First-principles data

formula & case & functional & remark & result \\
\hline
hydroxylated (0001) slab of wurtzite ZnO (bridging OH: 5.6 nm⁻²) & O atom (in C2H5O3Zn; bonded to 2 O) of the adsorbed product of the step O-ZnEt* + O3 → O-Zn(CH2CH2-OOOH)* (earlier: ZnEt2 binds at O-H and loses Et as C2H6), coverage 0.92 per nm² & HSE06 ΔSCF on r2SCAN+rVV10 geometries & not checked against measurements; the slab has an unscreened polarization field; the product may have lower forms; less sure, as electrons probably drifted into a level that the hole pulls down & core-level O 1s binding-energy shift (relative to O bonded to 2 O in gaseous O3) -9.26 eV \\
pristine Cu(111) & C atom (bonded to 2 H, C and Si) of intact adsorbed Si(nPr)(OMe)3, coverage 0.67 per nm² & PBEsol ΔSCF on r2SCAN+rVV10 geometries & its lab check passed, but had no case like this; the hole is probably overscreened in this small cell & C 1s BE (vs. E$_F$, one-point calibration to experiment) 284.94 eV \\